{"formula": "Cd6 S7 Zn1", "sg": "I-4m2, no. 119", "case": "(110) plane strained biaxially by -2%", "xc": "Stillinger-Weber (force field)", "volume [Å³ per atom]": 23}
{"formula": "Co2 Mo1", "sg": "Fd-3m, no. 227", "xc": "GGA-PBEsol", "remark": "without LO-TO splitting", "top optical phonon [cm⁻¹]": 416}
{"formula": "Ge1 Pb7 Sn2", "sg": "Imm2, no. 44", "xc": "r²SCAN", "energy of formation [eV per atom]": 0.2}
{"formula": "CuO", "case": "sheet, on the lattice of SnO", "xc": "GGA-PBEsol", "work function [eV]": 4.8}
{"formula": "Cr1 N2 Ti1", "sg": "P4/mmm, no. 123", "case": "+3.6% [001] uniaxial strain", "xc": "r²SCAN", "volume [Å³ per atom]": 10}
{"formula": "Cs1 F13 P4", "sg": "I-4, no. 82", "case": "-1.5% [001] uniaxial strain", "xc": "HSE06@PBE", "theoretical band gap [eV]": 6.3}
{"formula": "L12 PdCu3", "sg": "Pm-3m", "xc": "GGA-PBE", "remark": "doubtful", "mean Fermi velocity [10⁵ m/s]": 6.240}
{"formula": "Co1 Pt1 Ru2 Si8", "sg": "P2/m, no. 10", "xc": "LDA", "density [g/cm³]": 6.578, "mean distance to the nearest neighbour [Å]": 2.342, "lattice constant a [Å]": 6.906, "lattice constant b [Å]": 3.813, "lattice constant c [Å]": 6.987, "β of the conventional cell [°]": 110.9}
{"formula": "Cr3 Fe1 O6", "sg": "R3, no. 146", "xc": "PBEsol+U", "largest spin moment on one atom [μB]": 3.831}
{"formula": "P1 Pb1 Sb1 Si1", "sg": "R3m, no. 160", "xc": "HSE06@PBE", "theoretical smallest direct gap [eV]": 1.711}
{"formula": "Hg2 Mn1 O6 Te1", "sg": "P-1, no. 2", "xc": "PBE+U", "lattice constant a [Å]": 6.990, "lattice constant b [Å]": 7.184, "lattice constant c [Å]": 7.707}
{"formula": "Cr1 Mo1 O6", "sg": "P21/m, no. 11", "case": "(001) plane strained biaxially by -0.75%", "xc": "AM05", "theoretical smallest direct gap [eV]": 1.676}
{"formula": "Pt2 Sn1 Zn1", "sg": "F-43m, no. 216", "xc": "rev-vdW-DF2", "volume [Å³ per atom]": 17}
{"formula": "ZrGe3O8", "sg": "P2/m", "xc": "vdW-DF-cx", "hole mass (harmonic mean over directions) [m_e]": 1.578}
{"formula": "Mn2 Se4 Zn1", "sg": "Fd-3m, no. 227", "xc": "GGA-PBEsol", "lattice constant a [Å]": 10.45, "density [g/cm³]": 5.715, "mean distance to the nearest neighbour [Å]": 2.455, "shortest distance from Mn to its first shell of neighbours [Å]": 2.520, "longest distance from Mn to its first shell of neighbours [Å]": 2.520, "experiment": "a = 10.9 Å (spinel)"}
{"formula": "Fe1 Ga1 In2 Te6", "sg": "P-6m2, no. 187", "xc": "GGA-PBEsol", "energy of formation [eV per atom]": 0.0}